Within WC, B2 AuMg [Pm-3m, no. 221] ((001) plane strained biaxially by +0.75%) is found to have a lowest optical phonon at the zone centre (negative if imaginary) of 212.6 cm⁻¹.

Within HSE12s+SOC, Au3CuAg2 [C2/m, no. 12] (-1.5% [010] uniaxial strain) is found to have a volume of 16.6 Å³ per atom.